Simulation summary

amorphous InGaZnO$_4$ (a-InGaZnO$_4$), Zn atom (bonded to 4 O at 1.94 to 2.07 Å), defect-free quenched configuration #6; HSE06 on r2SCAN geometries (remark: such values missed their lab check; a learned potential made the glass); quadrupole coupling C_Q of ⁶⁷Zn 39.9 MHz
(10-10)-oriented β-Si$_3$N$_4$ whose initially bare surface has lost 2 N and gained 3 O at each of 6.0 sites per nm², reaction 2 N(surface) + 3 H2O(g) → 3 O(surface) + 2 NH3(g), periodic surface cell, 1.32 nm² in area; RPBE//r2SCAN+rVV10 (remark: not checked against measurements; the slab may be too thin); mean reaction energy (from zero up to this coverage) -4.73 eV; mean reaction energy (from 4.5 per nm² up to this coverage) -1.23 eV
amorphous oxide of Ga and Zn in the atomic ratio 5:1, O atom (bonded to 3 Ga at 1.86 to 1.90 Å) (the highest in coupling of 3 such), defect-free quenched configuration #2; HSE06 on r2SCAN geometries (remark: such values missed their lab check; a learned potential made the glass); quadrupole coupling C_Q of ¹⁷O 5.71 MHz
bixbyite In2O3 (space group Ia-3), vanadium (V, which isn't a vacancy) on In's site, charge +2, on the In site with 6 O at 2.13 to 2.23 Å; r2SCAN (remark: such values missed their lab check); initial-state O 1s binding-energy shift from the perfect crystal (mean over 2 atoms 1.8 Å from the defect's centre, the lower in value of 2 sorts there) 1.41 eV; initial-state O 1s binding-energy shift from the perfect crystal (mean over 2 atoms 1.8 Å from the defect's centre, the higher in value of 2 sorts there) 1.50 eV; initial-state O 1s binding-energy shift from the perfect crystal (mean over 2 atoms 2.3 Å from the defect's centre) 0.66 eV